DFT results

1. W (Im-3m), Cr on W's site at the coherent twin boundary on (112): RPBE on r2SCAN geometries (remark: not checked against measurements; the guest's magnetic state differs between sites; this method finds another magnetic state) E_seg at the site nearest the fault plane, negative for binding 0.087 eV, E_seg at the most stable site near the fault, negative for binding -0.109 eV
2. α-cristobalite SiO2(101) with 4.9 single silanols per nm², etch step (*O)3Si(SH) + H2O(g) → (*O)2Si(OH)(SH) + *OH (H2O breaking the Si-O back bond), 1.63 nm² cell: r2SCAN+rVV10 (remark: not checked against measurements) initial-state adsorption energy E_ad (negative for binding) -0.75 eV